{"formula": "F in-diffusion saddle point for the mixed Co–Si termination of CoSi2(110)", "case": "F coverage 9.9 nm⁻² (8 per cell), least strongly bound atom between its lowest-energy surface and subsurface (depth ≤ 2.15 Å) sites, others stay on the surface", "xc": "rev-vdW-DF2", "remark": "the layer reconstructs the surface, and other reconstructions may be lower; the saddle leads to a state with another adatom moved", "maximal host-lattice displacement u_max produced jointly by all F atoms in the cell [Å]": 1.59, "total host strain energy E_strain from all F atoms in the cell [eV]": 5.34}
{"formula": "silylated alpha-cristobalite SiO2 (101) surface, 2.4 O-SiMe3 and 2.4 OH per square nanometer", "case": "etch step (*O)Si(CH3)3 + HF(g) + HF(g) → (*O)SiF(CH3)2 + CH4(g) + HF(g) (HF replacing CH3, with a second HF as the proton's relay), simulation cell with a 1.63 nm² cross-section parallel to the surface", "xc": "RPBE//r²SCAN+rVV10", "remark": "not checked against measurements", "pre-reaction coadsorption energy of both molecules, negative when bound [eV]": -0.53, "ΔE (separated reactants → separated products) [eV]": -1.89, "lowest reaction energy found among the sites, separated reactants to separated products [eV]": -2.22, "energy of reaction from the isolated reactants to the adsorbed products, without desorption [eV]": -1.69}
{"formula": "beta-Ga2O3", "sg": "C2/m", "case": "N on O's site next to Sn on Ga's site, charge +1, spin 1/2, on the Ga site with 6 O at a mean 2.00 Å and the O site with 3 Ga at a mean 1.87 Å, about Cs symmetry, nucleus: Sn with 5 O at 2.03 to 2.11 Å and 1 N at 2.05 Å, part of the defect, 2.05 Å from the atom with the most spin", "xc": "HSE06", "remark": "the isotropic part lacks core polarization", "tin-119 hyperfine tensor eigenvalue with the smallest absolute value [MHz]": 326, "A(¹¹⁹Sn) principal value (middle in magnitude) [MHz]": 335, "A(¹¹⁹Sn) principal value (largest in magnitude) [MHz]": 360}
{"formula": "P-4m2 GaAlAs2 with 3.4×10²⁰ Si atoms/cm³ occupying 3.12% of the Al positions", "case": "non-SOC calculation, ordered alloy host at its undoped r2SCAN lattice constants, periodic neutral impurity array", "xc": "LAK on r²SCAN geometries", "remark": "not checked against measurements", "doping-induced valence band edge shift (aligned at the host cores) [eV]": -0.019, "retained spectral weight at the valence band maximum (VBM) [%]": 99, "fraction of the valence band edge state on silicon [%]": 0.2, "doping-induced conduction band edge shift (aligned at the host cores) [eV]": -0.041, "remaining spectral weight at the bottom of the conduction band [%]": 96, "proportion of the CBM wavefunction residing on Si [%]": 1.1}
{"formula": "zinc-blende SiGe", "case": "substitutional Fe on the Si site (Fe_Si), an ordered alloy, charge -2, spin 2, about Td symmetry, nucleus: Ge with 4 Si at 2.40 Å, 9.09 Å from the atom with the most spin, mean of 12 alike", "xc": "r²SCAN on HSE06 geometries", "spin density integrated over the atom's Voronoi cell [electrons]": -0.002}
{"formula": "rock-salt magnesium oxide", "case": "F–Ti defect pair (F_O–Ti_Mg), charge 0, spin 3/2, about Cs symmetry, nucleus: Mg with 5 O at 2.03 to 2.13 Å, 2.93 Å from the atom with the most spin, mean of 2 alike", "xc": "DD-PBE0 on HSE06 geometries", "remark": "the isotropic part lacks core polarization", "isotropic hyperfine constant a(²⁵Mg) [MHz]": -7.51, "axial component b of the ²⁵Mg hyperfine tensor (A∥ = A_iso + 2b) [MHz]": -0.60}
{"formula": "Ti72Si18C10 (amorphous)", "case": "generated by melt quenching", "xc": "PBEsol", "remark": "a learned potential made the glass", "typical dNN(C–C) [Å]": 3.34, "typical C→Si NN distance [Å]": 3.25, "typical C→Ti NN distance [Å]": 2.06, "typical dNN(Si–Si) [Å]": 3.03, "typical Si→Ti NN distance [Å]": 2.51, "typical dNN(Ti–Ti) [Å]": 2.68}
{"formula": "cubic cobalt aluminide (CoAl)", "sg": "Pm-3m", "case": "Ar at a vacancy trap on the Co sublattice", "xc": "r2SCAN", "remark": "not checked against measurements; run without spin, though r2SCAN would give the crystal moments; the small cell strains the interstitial, raising its energy", "common logarithm of the vacancy content per matrix atom that puts half of the Ar in Ar–vacancy complexes at 100 °C": -71.5, "common logarithm of the vacancy content per matrix atom that puts half of the Ar in Ar–vacancy complexes at 400 °C": -39.6, "common logarithm of the vacancy content per matrix atom that puts half of the Ar in Ar–vacancy complexes at 800 °C": -24.8}
{"formula": "α-Al2O3", "sg": "R-3c", "case": "N on O's site, net spin 0 μB at charge +3 and 1 μB at charge +2", "xc": "DD-r²SCAN", "remark": "it has rearranged away from the named sites", "mass-weighted lattice relaxation ΔQ between the +3 and +2 charge states [amu^½ Å]": 3.52, "largest atomic displacement between the +3 and +2 charge states [Å]": 0.55}
{"formula": "first transition state (TS1) for HF2⁻ attack on Zr(OH)3-OZr(OH)3 (a cluster representing ZrO2) leading to Zr–O bond rupture in water", "case": "3 further explicit waters, etchant at 1 mol/L, a path on which the metal first binds the new group; at this point: Zr-F forms", "xc": "ωB97M-V/SMD//B3LYP-D4", "Wiberg index of the scissile Zr–O bond to the leaving group": 0.55, "Wiberg bond index of the forming Zr–F bond": 0.06}
{"formula": "gaseous AlMe(acac)", "case": "name: (acetylacetonato)(methyl)aluminium", "xc": "binary-encounter-Bethe (BEB) theory on Hartree-Fock orbitals with an ωB97M-V threshold", "remark": "this method missed its lab check", "maximum total EI cross section [Å²]": 19.5}
{"formula": "HfSiO4", "sg": "I41/amd", "case": "F on O's site next to La on Hf's site, in its lowest form at each charge", "xc": "HSEsol", "remark": "not checked against measurements", "ε(+/0) − Ev [eV]": 0.25, "∂(ε(+1/0) − E_VBM)/∂P [meV/GPa]": -5, "pressure coefficient of the depth of the (+1/0) charge transition level below the conduction band edge [meV/GPa]": 28}
{"formula": "amorphous indium-zinc oxide (1:1 In:Zn)", "case": "In atom (bonded to 5 O; to 6 O without the defect; 3.18 Å from the defect) at an O vacancy holding two H (charge +2; as one H on metal and a hydroxyl; the missing O was bonded to 3 In and 1 Zn; nearest metals Zn at 1.8 Å, In at 2.2 Å, In at 2.3 Å, In at 2.8 Å and In at 3.0 Å)", "xc": "LAK on r²SCAN geometries", "remark": "such values missed their lab check, which had only other elements; a learned potential made the glass", "¹¹⁵In NQCC (C_Q) [MHz]": 172}
{"formula": "Zr-site Be in amorphous Zr41Si11N48", "case": "averaged over sites", "xc": "PBEsol on r²SCAN geometries", "remark": "not checked against measurements; a learned potential made the glass; other atoms move most in some hops; some hops don't start from their lowest state; sites were chosen for an easy hop of the host's atom", "vacancy exchange barrier with a neighboring Zr vacancy [eV]": 0.94}
{"formula": "β-Si3N4(0001) with 6.0 NH2/nm² and 6.0 NH/nm²", "case": "band of the wag of NH2 bonded to Hf (2 modes per cell) at the reacting site before the step N-H* + N-Hf(NH2)3* → (N)2Hf(NH2)2* + NH3 (earlier: HfCl4 binds at N-H and loses Cl as HCl, then NH3 replaces the grafted group's Cl with NH2, releasing HCl (three times)), cell covering 1.5 square nanometres", "xc": "PBEsol", "remark": "not checked against measurements; less sure, as it couples to atoms that were held", "infrared band strength per cell for out-of-plane polarisation [km/mol]": 14}
{"formula": "clean anatase TiO2(101) surface", "case": "ordered monolayer of the thiol C6HF5S (R-SH → RS* + H*, R = pentafluorophenyl, H* on a surface anion), Γ = 3.45 molecules nm⁻², 2/cell", "xc": "rev-vdW-DF2", "average number of bonds to the surface [per molecule]": 1.5, "d(F_mol–Ti_surf) [Å]": 2.36, "average S–Ti bond length (molecule–surface) [Å]": 2.47}